Computed values

compound, system, functional, remark, result
Cl substituting for Si at the coincidence interface of B20 CoSi(001) with Ti-terminated TiN(111), "one solute atom per 1.15 nm², matched at 6:15 surface cells, rotated by 0°, TiN strained by 1.5% and -2.4%", r2SCAN, "not checked against measurements; an idealized interface, with no sites tried inside the TiN; may not be fully relaxed; the host has moments that may be an artifact; the interface was relaxed in a higher electronic state; the conductor would break within itself first", "ΔE_seg (substitutional site in bulk CoSi → TiN fracture surface, < 0 if bound) -6.36 eV"
Si substituting for Co at the coincidence interface of B20 CoSi(001) with Ru(0001), "one antisite atom per 0.96 nm², matched at 5:15 surface cells, rotated by 11.6°, Ru strained by 2.5% and -1.4%", r2SCAN, "not checked against measurements; an idealized interface, with no sites tried inside the Ru; the host has moments that may be an artifact; the interface was relaxed in a higher electronic state; the conductor would break within itself first", free-surface segregation energy from a substitutional site in bulk CoSi (negative if bound) (antisite atom on the Ru fracture surface) -3.28 eV
S substituting for Si at the coincidence interface of B20 CoSi(001) with Ta-terminated WC-type TaN(0001), "one solute atom per 1.54 nm², matched at 8:21 surface cells, rotated by 0°, TaN strained by -0.5% and -1.5%", r2SCAN, "not checked against measurements; an idealized interface, with no sites tried inside the TaN; the host has moments that may be an artifact; the interface was relaxed in a higher electronic state; the conductor would break within itself first", "ΔE_seg (substitutional site in bulk CoSi → TaN fracture surface, < 0 if bound) -4.05 eV"
Cl substituting for Si at the coincidence interface of B20 CoSi(001) with bcc Ta(110), "one solute atom per 1.15 nm², matched at 6:15 surface cells, rotated by 1°, Ta strained by 2.7% and -3.2%", r2SCAN, "not checked against measurements; an idealized interface, with no sites tried inside the Ta; the host has moments that may be an artifact; the interface was relaxed in a higher electronic state; the conductor would break within itself first", free-surface segregation energy from a substitutional site in bulk CoSi (negative if bound) (solute on the Ta fracture surface) -5.97 eV